VNiRh2 [P4/mmm] by r2SCAN => mean Bader charge (V) 1.26 e, mean Bader charge (Ni) -0.08 e, mean Bader charge (Rh) -0.59 e
LuAu₄ [I4/m] by r2SCAN => states at the Fermi level per eV per atom of its element (Lu 5d) 0.53, states at the Fermi level per eV per atom of its element (Lu 4f) 0.001, states at the Fermi level per eV per atom of its element (Au 5d) 0.050
Sr2CeO4 [Pbam] by r2SCAN => hole mass (along b) 4.7 m_e, hole mass (along a) 5.0 m_e, hole mass (along c) 5.2 m_e
C₁₃H₂₃ClO [P2₁] by HSE06 => theoretical band gap 6.26 eV
CsRbNaBi [P6₃mc] by r2SCAN+rVV10 => energy above hull 10 meV/atom, cohesive energy 1.83 eV/atom, density 4.19 g/cm³, formation energy with spin-orbit coupling -0.506 eV/atom
Ba₈Sb₅Cl [I4̄] by r2SCAN+rVV10 => mean Bader basin volume (Ba) 31.0 Å³, mean Bader basin volume (Sb) 55.0 Å³, mean Bader basin volume (Cl) 38.5 Å³
ordered Hf₀.₅Zr₀.₅NbSn [I4mm] by r2SCAN => theoretical band gap 0.00 eV
PrAlSi₂ [P3̄m1] by r2SCAN => nearest neighbours (Si–Si) 2.41 Å, nearest neighbours (Al–Si) 2.50 Å, nearest neighbours (Pr–Si) 3.11 Å
Hf₅CN₄ [I4/m] by r2SCAN (remark: metallic, and in good metals electrons carry most of the heat) => bulk over shear modulus 1.53, longitudinal sound speed 6.15 km/s, transverse sound speed 3.63 km/s, mean sound speed 4.03 km/s, Debye temperature 527 K, minimum lattice thermal conductivity 1.4 W/(m K)
NdNiGe₂ [Cmcm] by r2SCAN => reflectance (450 nm) 47 %, reflectance (550 nm) 46 %, reflectance (633 nm) 49 %, reflectance (650 nm) 49 %
Ca2Rh2Al [C2/c] by r2SCAN => volume 20.7 Å³ per atom
PbGeI₄ [C2/m] by r2SCAN shifted to the HSE06 gap+SOC => refractive index at 589 nm (perpendicular to the bc plane) 2.85, refractive index at 589 nm (along b) 3.08, refractive index at 589 nm (along c) 3.12
Nb2CuIn [P4/mmm] by r2SCAN => unscreened plasma energy of free electrons 5.40 eV, least unscreened plasma energy over polarisations 3.63 eV, lowest plasmon 15.30 eV, sunlight absorbed by an opaque piece 40 %, daylight through a 10 nm film 24 %, width of hyperbolic range 0.00 eV
Th₂AmO₆ [P3̄m1] by r2SCAN => mean electron mass 17.00 electron masses
SrAgGa₂Sn [Imm2] by r2SCAN => absorption of a small sphere in water (400 to 700 nm) 13 μm²/μm³, absorption of a small sphere in water (700 to 1350 nm) 6.0 μm²/μm³
Sr₂CuAu₂ [C2/m] by r2SCAN => volume 26.1 Å³ per atom